formula, space group, case, theory, remark, result
RbK2ReO4, I-4, at 5 GPa, HISS, -, calculated band-gap energy 4.4 eV
K₂AuI, "Fm3̄m, cubic", -, HSE06, -, calculated band-gap energy 2.9 eV
MoGaO₄, "Cmmm, orthorhombic", -, PET-OMat-S (machine-learned potential), doubtful: it relaxed to a cell whose proportions differ from the given one's by over 8%; without LO-TO splitting, maximum zone-center phonon frequency (no LO-TO splitting) 765 cm⁻¹
CoPdNi₂, "R3m, rhombohedral", "(0001) in-plane biaxial strain of +2.4%, no out-of-plane cell relaxation", HISS, doubtful: the cell isn't fully relaxed, calculated band-gap energy 0.0 eV